ωB97X-D3(BJ) run on an intermediate of the gas-phase ligand exchange MoH(O)2Cl + BH3 → MoH2(O)2 + BH2Cl, singlet, with both the old and the new bonds finished: Mo-Cl distance (bond that the reaction breaks) = 2.45 Å, Mo-Cl Mayer bond order (bond that the reaction breaks) = 0.59, B-H distance (bond that the reaction breaks) = 1.30 Å, B-H Mayer bond order (bond that the reaction breaks) = 0.54, Mo-H distance (bond that the reaction forms) = 1.86 Å, Mo-H Mayer bond order (bond that the reaction forms) = 0.40
ωB97X-D3(BJ) run on TS of the ligand exchange MoO2Cl2(g) + BBr3(g) → MoO2BrCl(g) + BBr2Cl(g), step 1 of the 2-step path with 2S+1 = 1 finished: Mo-Cl distance (bond that the reaction breaks) = 2.35 Å, Mo-Cl Mayer bond order (bond that the reaction breaks) = 0.79, B-Br distance (bond that the reaction breaks) = 1.98 Å, B-Br Mayer bond order (bond that the reaction breaks) = 1.03, Mo-Br distance (bond that the reaction forms) = 2.90 Å, Mo-Br Mayer bond order (bond that the reaction forms) = 0.38
ωB97X-D3(BJ) run on protolytic elimination of HCl from Mo(OH)2Cl2 + H2O to form Mo(OH)3Cl in the gas phase finished: Mo-Cl distance (reacting bond in the first reactant) = 2.26 Å, Mo-Cl Mayer bond order (reacting bond in the first reactant) = 1.01, Hirshfeld charge on the Mo in the first reactant = 0.76 e, H-O distance (reacting bond in the second reactant) = 0.96 Å, H-O Mayer bond order (reacting bond in the second reactant) = 1.00
ωB97X-D3(BJ) run on product adduct in the gas-phase ligand-exchange reaction of Mo(CH3)Cl3 with Al(CH3)3 to give Mo(CH3)2Cl2 and Al(CH3)2Cl, spin multiplicity 3 finished: Mo-Cl distance (bond that the reaction breaks) = 2.54 Å, Mo-Cl Mayer bond order (bond that the reaction breaks) = 0.54, Al-C distance (bond that the reaction breaks) = 4.08 Å, Al-C Mayer bond order (bond that the reaction breaks) = 0.00, Mo-C distance (bond that the reaction forms) = 2.06 Å, Mo-C Mayer bond order (bond that the reaction forms) = 1.17